Ga$_{2}$NSb (P3m1) | PET-MAD-S 1.6 (machine-learned potential) | formation enthalpy -0.1 eV per atom
Sn$_{3}$PtSe$_{8}$ (P$\bar{3}$m1), (0001)-plane biaxial strain: +1% | rev-vdW-DF2 | strain along the (0001) plane normal -1.421 %
h-scandium(III) nitride (P6$_{3}$/mmc) | HSE06 hybrid DFT | computed smallest direct gap 2.245 eV; vs experimental value: ScN (rock-salt, Fm-3m): smallest direct gap 2.1 eV
Ni$_{3}$Ag$_{3}$Sn$_{2}$ (Amm2), (001)-plane biaxial strain: -3% | DFT (PBEsol) | distance from nickel to the furthest atom in its first coordination sphere 3.265 Å | strain along the (001) plane normal 5.535 %
HfN (P63/mmc), on the lattice of NbN | DFT (PBEsol) | average DOS within approximately ±0.2 eV of the Fermi level 0.286 states/eV per atom | average Fermi velocity 5.592 10⁵ m/s
MoSSe, 2D form, biaxial in-plane strain ε = +2% | r2SCAN meta-GGA | ΔE vs. the undeformed cell 11.14 meV per atom | average in-plane stress (tensile positive) 2.950 N/m
PbSi$_{9}$ (R3m) | PET-OMat-S (machine-learned potential) | volume 22 Å3/atom
rock-salt calcium monosulfide (Fm$\bar{3}$m) | DFT (PBEsol) | K$_{0}$ 62 GPa; vs experimental value: bulk modulus 64 GPa